## ZnAlPS in Pmn21
r²SCAN results
volume per atom: 20.1 A^3/atom

## TbFeSi2 in P21/m
r²SCAN results
remark: 4f moments left out
site magnetic moment (max.): 0.94 Bohr magnetons
saturation magnetisation μ_0M_s: 0.00 T
unsigned degree of spin polarisation at EF: 0.00 %
E(lowest non-FM order) − E(FM): -6 meV per magnetic atom

## V2W3O14 in P1
DD-r²SCANH with spin-orbit coupling results
DD-r²SCANH Eg(min. direct) − Eg(fundamental): 0.01 eV

## PtSO4 in Pccm
r²SCAN results
formation energy: -0.96 eV atom⁻¹